First-principles data

Ga1 Ge1 N1 Sr2 in No. 11, substitutional C on the N site (CN), in the growth that favours it most by r2SCAN with HSE06 band edges -> formation energy with Fermi level at valence band top (charge +3) 3.40 eV, formation energy with Fermi level at valence band top (charge +2) 2.97 eV, formation energy with Fermi level at valence band top (charge +1) 3.03 eV, formation energy with Fermi level at valence band top (charge 0) 2.45 eV, formation energy with Fermi level at valence band top (charge -1) 2.60 eV
Bi2 Ge2 Se5 in No. 164, vacant Se site (VSe), site 2d at 1/3 2/3 0.41, in the growth that favours it most by r2SCAN+rVV10 with HSE06 band edges (remark: further charges may be stable; By its imaginary polar vibration the perfect crystal would distort at 0 K, and these numbers are for the undistorted form) -> formation energy with Fermi level at valence band top (charge +2) 0.07 eV, formation energy with Fermi level at valence band top (charge +1) 0.58 eV, formation energy with Fermi level at valence band top (charge 0) 1.12 eV
Li7 O6 Ta1 in No. 146, vacant Li site (VLi), site 9b at 0.02 0.73 0.56, in the growth that favours it most by r2SCAN with HSE06 band edges (remark: further charges may be stable) -> formation energy with Fermi level at valence band top (charge 0) 1.23 eV, formation energy with Fermi level at valence band top (charge -1) 2.68 eV
BiCuP2Se6 in P-31c by r2SCAN+rVV10 -> exfoliation energy 17.1 meV/Å², exfoliation energy 63 meV/atom, layer ionisation energy 5.29 eV
Fe1 Ga2 Se4 in No. 111, (001) face, outermost layer half a plane of Fe, subsurface 2 Se by r²SCAN -> moment within spheres of topmost atoms (Fe) 3.15 μB
Na1 O2 Pr1 in No. 141, native Pr interstitial (Pr(i)) by r2SCAN with HSE06 band edges (remark: further charges may be stable) -> unpaired electrons outside 4f shells (charge +3) 0.00, unpaired electrons outside 4f shells (charge +2) 1
rutile SnO2 in P42/mnm, Gd on Sn's site by r2SCAN with HSE06 band edges (remark: further charges may be stable; 4f levels left out) -> transition level above valence band (0/-1) 0.89 eV, transition level below conduction band (0/-1) 1.95 eV
F1 S2 Sb1 Sr1 in No. 2, substitutional N on the S site (NS), site 2i at 0.16 0.38 0.38, in the growth that favours it most by r2SCAN+rVV10 with HSE06 band edges -> formation energy with Fermi level at valence band top (charge +1) 1.70 eV, formation energy with Fermi level at valence band top (charge 0) 2.85 eV, formation energy with Fermi level at valence band top (charge -1) 4.01 eV